First-principles data

Calculations on CoNi2B in P1 with r²SCAN (remark: doubtful: the cells may differ in a second way, such as a distortion that only some of them made, so their differences needn't come from the stated change) yield an E_mix (ref. Ni3B and Co3B, both I-42m) of 22.95 meV atom⁻¹.
With HSE, we obtain for Ni7Co5B4 in P1, #1 (remark: doubtful: it includes the strain energy of another functional's geometry) an E_mix (ref. Ni3B and Co3B, both I-42m) of -24.21 meV atom⁻¹.
With r²SCAN, we obtain for NiCo5B2 in C2, #5 (remark: doubtful: the cell's symmetry or starting geometry may have kept it from a lower structure) an E_mix (ref. Ni3B and Co3B, both I-42m) of 6.993 meV atom⁻¹.